Compound  Case  Functional  Remark  Result
bare TiN(100) surface  Si atom (bonded to 3 H and N, and to N of the surface) of intact adsorbed trisilylamine, coverage = 0.86/nm2  r2SCAN ΔSCF on r2SCAN+rVV10 geometries  not checked against measurements; at best metastable, as a reacted form is lower  Si 2p3/2 XPS chemical shift vs. Si bonded to 3 H and N in the free SiH3(NSi2H6) molecule, corrected by adding the work function of the surface without the adsorbate -2.60 eV; initial-state part of the Si 2p3/2 shift (relative to Si bonded to 3 H and N in gaseous SiH3(NSi2H6), after adding the adsorbate-free surface's work function) 0.12 eV; final-state (screening) part of the Si 2p3/2 shift (relative to Si bonded to 3 H and N in gaseous SiH3(NSi2H6), after adding the adsorbate-free surface's work function) -2.72 eV
uncovered, distorted (100) face of TaN in its cubic phase  Si atom (in H4NSi2; bonded to H and N, and to 2 N of the surface) of reacted trisilylamine (split into SiH2 (on N and Ta), 3 × H (on Ta) and H4NSi2 (on N and Ta)), coverage = 0.65/nm2  r2SCAN ΔSCF on r2SCAN+rVV10 geometries  not checked against measurements; the thin slab distorts; the surface is metastable, as it has a lower form; the slab is probably too thin, so it may be 0.4 eV off; other products may be lower  Si 2p3/2 XPS chemical shift vs. Si bonded to 3 H and N in the free SiH3(NSi2H6) molecule, corrected by adding the work function of the surface without the adsorbate -2.53 eV; initial-state part of the Si 2p3/2 shift (relative to Si bonded to 3 H and N in gaseous SiH3(NSi2H6), after adding the adsorbate-free surface's work function) -0.04 eV; final-state (screening) part of the Si 2p3/2 shift (relative to Si bonded to 3 H and N in gaseous SiH3(NSi2H6), after adding the adsorbate-free surface's work function) -2.49 eV
β-Si3N4(0001) with 6.0 NH2 and 6.0 NH per nm²  Si atom (bonded to 3 Cl and Si, and to N of the surface) of intact adsorbed Si2Cl6, coverage 0.67 per nm²  r2SCAN ΔSCF on r2SCAN+rVV10 geometries  not checked against measurements  ΔBE(Si 2p3/2) vs. Si bonded to 3 Cl and Si in Si2Cl6(g) -2.59 eV; Si 2p3/2 BE shift due to initial-state effects (ref. Si bound to 3 Cl and Si in Si2Cl6 vapour) -1.48 eV; Si 2p3/2 final-state shift vs. Si with 3 Cl and one Si as nearest neighbors in Si2Cl6 vapor -1.11 eV
0.25 ML O(hcp)/Ru(0001)-(2×2)  Si atom (in ClHSi; bonded to H and Cl, and to O and 2 Ru of the surface) of reacted SiH3Cl (split into ClHSi (on O and Ru) and 2 × H (on Ru)), coverage = 0.99/nm2  PBEsol ΔSCF on r2SCAN+rVV10 geometries  not checked against measurements; other products may be lower  Si 2p3/2 XPS chemical shift vs. Si bonded to 3 H and Cl in the free SiH3Cl molecule, corrected by adding the work function of the surface without the adsorbate -2.36 eV
hydroxylated m-ZrO2(-111) slab with 4.5 bridge-bonded OH per nm² of surface  Si atom (in C4H12NSi; bonded to 2 H and N, and to O of the surface) of the adsorbed product of the step O-H* + SiH2(NEt2)2 → O-SiH2(NEt2)* + HNEt2, coverage = 0.75/nm2  HSE06 ΔSCF on r2SCAN+rVV10 geometries  not checked against measurements; the product may have lower forms  core-level Si 2p3/2 binding-energy shift (relative to Si bonded to 2 H and 2 N in gaseous SiH2(NEt2)2) 0.01 eV
amorphous InGaZnO4 with 6.9 OH per nm²  Si atom (in ClHSi; bonded to H and Cl, and to 2 O of the surface) of the adsorbed product of the step O-H* + O-SiHCl2* → (O)2SiHCl* + HCl (earlier: SiHCl3 binds at O-H and loses Cl as HCl), coverage 0.86 per nm²  HSE06 ΔSCF on r2SCAN+rVV10 geometries  not checked against measurements; one small patch, and a learned potential made the glass; the surface is metastable, as it has a lower form; the product may have lower forms  Si 2p3/2 core-level shift relative to Si bonded to H and 3 Cl in gas-phase SiHCl3 -2.65 eV
bare Si(100), with buckled dimers (p(2×2))  Si atom (in SiH3; bonded to 3 H, and to Si of the surface; one of 2 alike) of reacted Si2H6 (split into 2 × SiH3 (on Si)), coverage 0.85 per nm²  PBEsol ΔSCF on r2SCAN+rVV10 geometries  not checked against measurements; other products may be lower  ΔBE(Si 2p3/2) vs. Si bonded to 3 H and Si in Si2H6(g) -1.71 eV
bare NiSi(010), in the setting Pnma, whose b is the shortest axis  Si atom (bonded to 2 H and 2 N, and to 2 Ni of the surface) of intact adsorbed SiH2(NMe2)2, coverage 0.89 per nm²  r2SCAN ΔSCF on r2SCAN+rVV10 geometries  not checked against measurements; the thin slab distorts; the surface is metastable, as it has a lower form  core-level Si 2p3/2 binding-energy shift (relative to Si bonded to 2 H and 2 N in gaseous SiH2(NMe2)2, after adding the adsorbate-free surface's work function) -0.48 eV; initial-state part of the Si 2p3/2 shift (relative to Si bonded to 2 H and 2 N in gaseous SiH2(NMe2)2, after adding the adsorbate-free surface's work function) 2.33 eV; final-state (screening) part of the Si 2p3/2 shift (relative to Si bonded to 2 H and 2 N in gaseous SiH2(NMe2)2, after adding the adsorbate-free surface's work function) -2.81 eV
amorphous SiO2 bearing 4.1 OH groups per square nanometer  Si atom (in C3H9OSi; bonded to O and 2 C, and to O of the surface) of the adsorbed product of the step O-H* + SiMe3(OMe) → O-SiMe2(OMe)* + CH4, coverage = 0.69/nm2  r2SCAN ΔSCF on r2SCAN+rVV10 geometries  not checked against measurements; one small patch, and a learned potential made the glass; the surface is metastable, as it has a lower form; the product may have lower forms  core-level Si 2p3/2 binding-energy shift (relative to Si bonded to O and 3 C in gaseous SiMe3(OMe)) 1.05 eV; initial-state part of the Si 2p3/2 shift (relative to Si bonded to O and 3 C in gaseous SiMe3(OMe)) 1.52 eV; final-state (screening) part of the Si 2p3/2 shift (relative to Si bonded to O and 3 C in gaseous SiMe3(OMe)) -0.47 eV
CoSi2(111) without adsorbates, its outer trilayer consisting of one Co plane between two Si planes  Si atom (bonded to 2 H and 2 I) of intact adsorbed SiH2I2, coverage = 0.91/nm2  r2SCAN ΔSCF on r2SCAN+rVV10 geometries  not checked against measurements; at best metastable, as a reacted form is lower  E_B(Si 2p3/2) + Φ(adsorbate-free surface) − E_B(Si 2p3/2, Si bonded to 2 H and 2 I in SiH2I2 gas) -1.70 eV; initial-state contribution to the Si 2p3/2 core-level shift relative to Si bonded to 2 H and 2 I in gas-phase SiH2I2, after adding the work function of the adsorbate-free surface 0.93 eV; final-state (screening) part of the Si 2p3/2 shift (relative to Si bonded to 2 H and 2 I in gaseous SiH2I2, after adding the adsorbate-free surface's work function) -2.63 eV
hydroxylated m-HfO2(-111) with terminal and bridging OH coverages of 2.3 and 2.3 nm⁻²  Si atom (in C3H9Si; bonded to 3 C, and to O of the surface) of the adsorbed product of the step O-H* + SiMe3(NMe2) → O-SiMe3* + HNMe2, coverage = 0.76/nm2  r2SCAN ΔSCF on r2SCAN+rVV10 geometries  not checked against measurements; the product may have lower forms  Si 2p3/2 binding energy shift with respect to Si bound to one N and 3 C in gaseous (dimethylamino)trimethylsilane 0.10 eV; initial-state part of the Si 2p3/2 shift (relative to Si bonded to N and 3 C in gaseous SiMe3(NMe2)) 1.02 eV; final-state (screening) part of the Si 2p3/2 shift (relative to Si bonded to N and 3 C in gaseous SiMe3(NMe2)) -0.92 eV
bare RuAl(110) surface  Si atom (in SiH; bonded to H, and to 2 Ru of the surface) of reacted SiH3 (split into SiH (on Ru) and 2 × H (on Ru)), coverage = 1.00/nm2  PBEsol ΔSCF on r2SCAN+rVV10 geometries  not checked against measurements; other products may be lower  ΔE_B(Si 2p3/2) relative to Si bound to 4 H in SiH4(g), with the adsorbate-free work function φ added to the Fermi-referenced E_B -2.94 eV
clean α-Al2O3(0001) surface  Si atom (bonded to 3 C and Cl) of intact adsorbed SiMe3Cl, coverage = 0.73/nm2  HSE06 ΔSCF on r2SCAN+rVV10 geometries  not checked against measurements; at best metastable, as a reacted form is lower  Si 2p3/2 XPS chemical shift vs. Si bonded to 3 C and one Cl in gas-phase TMCS 0.14 eV
0.5 ML O(3-fold hollow)/Mo(110)-(2×1)  Si atom (in F3Si; bonded to 3 F, and to O of the surface) of reacted SiF4 (split into F3Si (on O) and F (on Mo)), coverage = 0.89/nm2  PBEsol ΔSCF on r2SCAN+rVV10 geometries  not checked against measurements; other products may be lower  ΔE_B(Si 2p3/2) relative to Si bound to 4 F in SiF4(g), with the adsorbate-free work function φ added to the Fermi-referenced E_B -2.66 eV
Ir(111) surface with a 1/4 ML (2×2) oxygen overlayer in fcc hollow sites  Si atom (in H4NSi3; bonded to H and N, and to 2 Ir of the surface) of reacted trisilylamine (split into H4NSi3 (on Ir and O) and 5 × H (on Ir)), coverage = 0.98/nm2  r2SCAN ΔSCF on r2SCAN+rVV10 geometries  not checked against measurements; other products may be lower  Si 2p3/2 XPS chemical shift vs. Si bonded to 3 H and N in the free SiH3(NSi2H6) molecule, corrected by adding the work function of the surface without the adsorbate -0.91 eV; initial-state part of the Si 2p3/2 shift (relative to Si bonded to 3 H and N in gaseous SiH3(NSi2H6), after adding the adsorbate-free surface's work function) 2.16 eV; final-state (screening) part of the Si 2p3/2 shift (relative to Si bonded to 3 H and N in gaseous SiH3(NSi2H6), after adding the adsorbate-free surface's work function) -3.07 eV
pristine copper (111) substrate  Si atom (bonded to N and 3 C) of intact adsorbed SiMe3(NMe2), coverage = 1.14/nm2  PBEsol ΔSCF on r2SCAN+rVV10 geometries  not checked against measurements; the hole is probably overscreened in this small cell  core-level Si 2p3/2 binding-energy shift (relative to Si bonded to N and 3 C in gaseous SiMe3(NMe2), after adding the adsorbate-free surface's work function) 0.00 eV